r2SCAN on HSE06 geometries run on baddeleyite-type hafnium dioxide, complex formed by a Sc substitutional on Hf and a Lu substitutional on Hf, charge -1, spin 1/2, about C1 symmetry, nucleus: Lu with 7 O at 2.14 to 2.33 Å, part of the defect, 2.24 Å from the atom with the most spin (remark: this charge is never the stable one) finished: net spin within the atom's Voronoi cell = 0.008 electrons